PET-OMAD-S+D3(BJ) (machine-learned potential) gives LaGaSc2O6 [R3] (-2.4% biaxial strain in the (10-10) plane) an energy relative to the unstrained cell of 9.110 meV/atom and a mean in-plane stress, positive in tension of -4.723 GPa.
DFT-r2SCAN predicts that ZrBeSi [P6_3/mmc] (biaxially strained by -1.5% in the (10-10) plane) has an energy relative to the unstrained cell of 6.571 meV/atom and a mean in-plane stress, positive in tension of -4.950 GPa.
rigid-ion Morse (force field) predicts that SnGeSi2O8 [P3] (biaxially strained by +1.6% in the (0001) plane) has an energy relative to the unstrained cell of 3.489 meV/atom and a mean in-plane stress, positive in tension of 1.709 GPa.
DFT (LDA) predicts that willemite-II silicon nitride (+2.25% shear deformation between [001] and [110]) has an energy relative to the unstrained cell of 3.274 meV/atom and a shear stress of 4.928 GPa.